Computed values

Mg4GaPb5 (space group No. 123)
functional: SevenNet-0 (machine-learned potential)
softest optical mode frequency at q = 0 (negative if unstable): 15.34 cm^-1

WZ indium monoarsenide, -0.8% biaxial strain in the (10-10) plane
functional: r2SCAN
elastic strain energy: 1.290 meV atom⁻¹
half-trace of the in-plane stress tensor (compression negative): -0.898 GPa